DFT results

Q: What does r²SCAN+rVV10 give for one N2 molecule in regular-density glassy SiO2 (structure created by bond switching) (transition state at a single cell's bottleneck: centre to nearest atom of the empty glass 2.38 Å, ring composition 7 Si and 7 O, shortest guest–glass separation N···O 2.55 Å) (remark: the glass is a bond-switching model)?
A: The highest harmonic vibrational wavenumber of the guest in the rigid glass is 2490 cm^-1, the 2nd highest guest harmonic frequency in the frozen-host approximation is 260 cm^-1, the harmonic wavenumber ν̃ of the 3rd highest guest mode in a rigid glass matrix is 220 cm^-1, the ω_harm of the guest (4th highest mode, fixed host) is 210 cm^-1 and the ω_harm of the guest (5th highest mode, fixed host) is 180 cm^-1.